DFT results

* PtTe (space group R-3m), -1.6% biaxial strain in the (0001) plane: HSE06+D3(BJ) lowest ω_opt(Γ) (< 0 if imaginary) 101.2 cm-1
* Sc2RuPd (space group P4/mmm), in the unit cell of Sc2RuNi: DFT (PBEsol) (remark: doubtful: differences from other cells or methods may come from unequal k-meshes, smearings or other settings) lowest ω_opt(Γ) (< 0 if imaginary) 143.6 cm-1
* LaCuSn (space group P6_3mc): DFT (PBEsol) lowest ω_opt(Γ) (< 0 if imaginary) 73.97 cm-1
* Hf2MoSiC4 (space group P3m1), +2.25% [1-100] uniaxial strain: DFT (r2SCAN) lowest ω_opt(Γ) (< 0 if imaginary) 36.91 cm-1
* V2NbMo (space group P4/mmm): DFT (PBEsol) lowest ω_opt(Γ) (< 0 if imaginary) 122.3 cm-1
* AlB3P2As2 (space group P3m1): DFT (r2SCAN) lowest ω_opt(Γ) (< 0 if imaginary) 75.17 cm-1
* La2NiPd (space group P4/mmm): DFT (PBEsol) lowest ω_opt(Γ) (< 0 if imaginary) 38.48 cm-1
* BaZrAs2 (space group P6_3/mmc): PET-OMat-S (machine-learned potential) lowest ω_opt(Γ) (< 0 if imaginary) 56.12 cm-1